Calculations on an Co atom dissolved interstitially in amorphous SiOCN with 11% H content (in the 0 charge state, mean over the most stable site of each cell) with HSE06 on r²SCAN geometries (remark: not checked against measurements; the glass is a bond-switching model) yield a solution energy relative to an isolated Co atom of -1.69 eV.
Calculations on a tin interstitial in MoSi2 (I4/mmm) with RPBE on r²SCAN geometries (remark: not checked against measurements; may not be converged with the cell's size; a lower, disordered structure isn't counted; it pushes an atom of Si off its site) yield a dissolution energy of Sn, referenced to bulk Sn of 7.17 eV.
With DFT (r2SCAN), we obtain for a molybdenum interstitial in HfN (Fm-3m) (remark: not checked against measurements) a dissolution energy of Mo, referenced to bulk Mo of 10.55 eV.
With DFT (r2SCAN), we obtain for interstitial Au in WN (Pm-3m) (remark: not checked against measurements) a dissolution energy of Au, referenced to bulk Au of 5.36 eV.